crystal  case  theory  average QTAIM atomic charge of Ga [e]  average QTAIM atomic charge of Sc [e]  average QTAIM atomic charge of Gd [e]  average QTAIM atomic charge of N [e]
Gd-doped wurtzite Ga0.75Sc0.25N with Gd on 4.17% of cation sites  stress-free, one quasi-random Ga34Sc12Gd2N48 cell  r²SCAN+rVV10  1.64  1.89  1.89  -1.72